{"formula": "Sr2ZnAsSb", "sg": "Cmc21", "xc": "r2SCAN0", "calculated E_gap [eV]": 1.59}
{"formula": "V3B2", "sg": "P4/mbm", "xc": "DFT (r2SCAN)", "density of states N(E) averaged over approximately EF ± 0.4 eV [states/eV per atom]": 0.367}
{"formula": "NbRu3Si2", "sg": "P4/mmm", "case": "neutral Nb-on-Ru antisite (13-fold site), 24 atoms per supercell", "xc": "DFT (LDA)", "density of states N(E) averaged over approximately EF ± 0.4 eV [states/eV per atom]": 0.508}
{"formula": "Y3ScIr4", "sg": "P4/mmm", "case": "(110) surface, d_slab = 4.6 Å", "xc": "hybrid DFT (HSE06)", "remark": "doubtful: it includes the strain energy of another functional's geometry", "surface energy [J m⁻²]": 1.46}